## beta-Si3N4, C substitutional on N complexed with a Hf substitutional on Si
r2SCAN results
remark: some electrons of C_N–Hf_Si(-2) may be the host's own
(1-/2-) charge transition level above the VBM: 4.71 eV

## CaVAsO6 (P-31c), vacancy on the O sublattice
HSE06 results
remark: further charges may be stable; By its imaginary polar vibration the perfect crystal would distort at 0 K, and these numbers are for the undistorted form
(2+/1+) charge transition level above the VBM: 2.03 eV
(2+/1+) charge transition level below the CBM: 1.08 eV

## Sn(SO3)2 (P2_1/c), Ga substitutional on Sn
HSE06 results
remark: further charges may be stable
(0/1-) charge transition level above the VBM: 1.11 eV
(0/1-) charge transition level below the CBM: 3.27 eV

## Na2Te2O5 (C2/c), Co substitutional on Te, site 8f at 0.06 0.5 0.18
r2SCAN with HSE06 band edges results
(1+/0) charge transition level above the VBM: 0.54 eV
(1+/0) charge transition level below the CBM: 3.55 eV
(0/1-) charge transition level above the VBM: 1.23 eV
(0/1-) charge transition level below the CBM: 2.86 eV
(1-/2-) charge transition level above the VBM: 2.70 eV
(1-/2-) charge transition level below the CBM: 1.39 eV